Calculated properties

| formula | symmetry | system | method | remark | result |
|---|---|---|---|---|---|
| Cs₄KCuO₂Se | P4/mmm | bromine-for-selenium substitution, substituted fraction x = 1/4 | mBEEF | doubtful: the moment doesn't fit the electron count, so bands are partly filled on this k-mesh | cell spin magnetic moment 0.752 μB; maximum spin magnetic moment on a single atom 0.006 μB |
| ordered Ba₀.₅Sr₁.₅SnO₄ | Amm2 | - | PBEsol+D3 | doubtful: it includes the strain energy of another functional's geometry | energy relative to the composition-weighted average of Ba₂SnO₄ and Sr₂SnO₄ in their I4/mmm forms 7.956 meV atom⁻¹ |
| CsCl-type PdCu | - | - | LAK | - | DOS within ~0.4 eV of E_F 0.997 states/eV per atom |
| (010)-oriented Pd₂Cu₃Ga₈ surface | Cmmm | 6.1 Å thin film | DFT-PBEsol | - | γ_surf 1.32 J/m2 |